Calculated properties

LC-ωPBE-D3(BJ)/SMD//B3LYP-D4 gives the Si–N scission of a water-solvated silicon nitride cluster (Si(NH2)3-N(SiH3)2) by H3PO4 in combination with the H3O⁺ cation (3 further explicit waters, etchant at 1 mol/L, its parts already together, associative path) (remark: this method missed its lab check; in ωB97M-V/SMD it lies below a neighboring minimum, so is no barrier from that side) a TS2 free energy referenced to the free reactants (H-transfer step, T = 25 °C) of -89.3 kJ/mol.

ωB97M-V/SMD//B3LYP-D4 predicts that Si(OH)2F-CH2SiH3 Si-C bond oxidation by the anion HO2⁻ in aqueous solution, cluster model of SiC or SiCO (3 further explicit waters, etchant at 1 mol/L, multistep oxidation) (remark: this method missed its lab check; probably too high, as this functional overestimates saddles with a long O-O bond) has a Gibbs energy of the second transition state relative to the separated reactants, C–O forms, Si–C breaks, O–O breaks and H transfer, 25 °C of 110.4 kJ/mol.

ωB97M-V/C-PCM//B3LYP-D4 gives the wet-etch step in which H3PO4 and H3O⁺ in water jointly break the Si-O bond of the SiO2 cluster model Si(OH)2F-OSiH3 (3 further explicit waters, etchant at 1 mol/L, its parts already together, associative path) (remark: this method missed its lab check; in ωB97M-V/SMD it lies below a neighboring minimum, so is no barrier from that side) a ΔG(separated reactants → TS2) at 25 °C with 2 H transfers in TS2 of 76.7 kJ/mol and a G(TS3, Si-O breaking) − ΣG(isolated reactants) at 25 °C of 74.0 kJ/mol.

ωB97M-V/C-PCM//B3LYP-D4 gives Si-Br bond scission by HF in the halogen-etched Si model cluster Si(SiH3)3-Br in water (6 further explicit waters, etchant at 1 mol/L, associative path) (remark: this method missed its lab check; in ωB97M-V/SMD it lies below a neighboring minimum, so is no barrier from that side) a ΔG(separated reactants → TS2) at 25 °C with 2 H transfers in TS2 of 1.6 kJ/mol.

LC-ωPBE-D3(BJ)/SMD//B3LYP-D4 predicts that hydrolytic Si–O bond scission by water alone in aqueous Si(OH)3-OAl(OH)2(H2O) (a molecular model of aluminum silicate) (3 further explicit waters, in pure water, associative path) (remark: this method missed its lab check; includes the metal's uptake of water; the metal may hold too few waters; forms with a further bridge, which can be much lower, were left out) has a TS2 free energy referenced to the free reactants (H-transfer step, T = 25 °C) of 50.6 kJ/mol.

ωB97M-V/C-PCM//B3LYP-D4 predicts that the aqueous cleavage of the Si-N bond of Si(SiH3)3-NHSiH3 (a cluster model of silicon-rich nitride) by HF (3 further explicit waters, etchant at 1 mol/L, associative path) (remark: this method missed its lab check; no saddle was found, so a constrained structure stands in for it) has a ΔG(isolated reactants → transition state 2) for cleavage of the Si–N bond at 25 °C of 18.5 kJ/mol.

LC-ωPBE-D3(BJ)/SMD//B3LYP-D4 gives the aqueous cleavage of the Si-O bond of Si(OSiH3)2(O⁻)-OSiH3 (a cluster model of SiO2 in an alkali) by HF with H3O⁺ (3 further explicit waters, etchant at 1 mol/L, its parts already together, associative path) (remark: this method missed its lab check; in ωB97M-V/SMD it lies below a neighboring minimum, so is no barrier from that side) a TS2 free energy referenced to the free reactants (H-transfer step, T = 25 °C) of -47.8 kJ/mol and a G(TS3, Si-O breaking) − ΣG(isolated reactants) at 25 °C of -40.8 kJ/mol.

ωB97M-V/C-PCM//B3LYP-D4 predicts that the aqueous cleavage of the Si-O bond of Si(OH)3-OB(OH)3⁻ (a cluster model of borosilicate glass) by HF with H3PO4 (3 further explicit waters, etchant at 1 mol/L, its parts already together, associative path) (remark: this method missed its lab check; in ωB97M-V/SMD it lies below a neighboring minimum, so is no barrier from that side) has a TS2 free energy referenced to the free reactants (H-transfer step, T = 25 °C) of -4.5 kJ/mol.

LC-ωPBE-D3(BJ)/SMD//B3LYP-D4 predicts that aqueous-phase B–O bond breaking in the BF2-OSi(OH)3 borosilicate-glass cluster model by HF and HCl (3 further explicit waters, etchant at 1 mol/L, its parts already together, associative path) (remark: this method missed its lab check; in ωB97M-V/SMD it lies below a neighboring minimum, so is no barrier from that side) has a TS2 free energy referenced to the free reactants (H-transfer step, T = 25 °C) of -30.1 kJ/mol.

ωB97M-V/SMD//B3LYP-D4 gives aqueous-phase Hf–O bond breaking by the HF2⁻ anion in hafnium silicate modeled by the Hf(OH)3-OSi(OH)3 cluster (3 further explicit waters, etchant at 1 mol/L, a path on which the metal first binds the new group) (remark: this method missed its lab check; includes the metal's uptake of water; the metal may hold too few waters; forms with a further bridge, which can be much lower, were left out) a Gibbs free energy change ΔG on going from the separated reactants to the second TS (Hf–F bond formation) at 25 °C of -63.1 kJ/mol.

PBE0-D3(BJ)/SMD//B3LYP-D4 predicts that the aqueous cleavage of the Si-O bond of Si(OSiH3)3-OH (a cluster model of SiO2) by water (helped by NH3) (3 further explicit waters, etchant at 1 mol/L, associative path) (remark: this method missed its lab check; in ωB97M-V/SMD it lies below a neighboring minimum, so is no barrier from that side) has a TS2 free energy referenced to the free reactants (H-transfer step, T = 25 °C) of 43.2 kJ/mol.

PBE0-D3(BJ)/SMD//B3LYP-D4 gives the wet-etch step in which HF in water breaks the Si–Si bond of the SiF3-SiF3 model of silicon (3 further explicit waters, etchant at 1 mol/L, associative path) (remark: this method missed its lab check; no saddle was found, so a constrained structure stands in for it) a free energy of the second transition state (Si–Si bond breaking) with respect to the isolated reactants at 25 °C of 46.8 kJ/mol.